Computed values

We ran HSE on AgLu17Sr6O32 (space group P1) and found that its V/N is 13.8 A^3/atom.
We ran GGA-PBE on LuRh2B2 (space group Fddd) and found that its ρ is 9.45 g/cm³, its energy relative to competing phases is 104 meV atom⁻¹, its cohesive energy E_c is 6.25 eV atom⁻¹ and its DOS(E_F) is 0.39 per eV per atom.
We ran r2SCAN+rVV10 on VTi2AgSe6 (space group P-31m) and found that its maximum local magnetic moment is 1.88 μB, its saturation magnetization is 0.00 T, its absolute DOS spin polarization at E_F is 0.0 % and its energy change from FM to the most stable non-FM ordering is -11 meV per magnetic atom.
We ran GGA-PBE on FeY2NaO6 (space group P21/c) and found that its ΔE_f is -2.43 eV atom⁻¹.
We ran an optimally tuned hybrid (PBE-based, with a spin-orbit correction) on KCsH2 (space group R-3m) and found that its calculated lowest direct band gap minus fundamental band gap from the optimally tuned hybrid is 0.08 eV.
We ran HSE on LuAg3Te3 (space group R-3c) and found that its calculated minimum direct band gap is 0.91 eV.
We ran r²SCAN on CsSr2ReO6 (space group P21) and found that its magnetic moment per atom is 0.00 Bohr magnetons per atom.
When PtK2As2 (space group Pnma) is calculated with HSE, the calculated band-gap energy is 1.88 eV.